We ran GGA-PBEsol on the (10-10) face of NiAs-type SnAu (7.5 Å film) and found that its workfunction is 4.24 eV.
When a neutral Se vacancy in a sheet of GeSe (36-atom cell, Se-rich) is calculated with revPBE (remark: doubtful: it includes the strain energy of another functional's geometry), the defect formation enthalpy ΔHf is 1.54 eV.
When a 2D sheet of CrAsSe4 (P2/m, monoclinic) (2 layers) is calculated with rev-vdW-DF2, the workfunction is 5.74 eV.
We ran PBE0@PBE on the (0001) face of β-Ge3N4 (P6_3/m, hexagonal) (7.8 Å film) and found that its electron affinity is 4.67 eV.